First-principles data

DFT (r2SCAN) predicts that Y₃Sc₂Ga₃O₁₂ (YSGG) (space group Ia3̄d) has an occupation n_4d per Y atom of 1.1, a centroid of the occupied Y 4d PDOS (E_VBM = 0) of -2.29 eV, an occupation n_3d per Sc atom of 1.2, a centroid of the occupied Sc 3d PDOS (E_VBM = 0) of -2.21 eV, an occupation n_4s per Ga atom of 0.5 and a centroid of the occupied Ga 4s PDOS (E_VBM = 0) of -5.02 eV.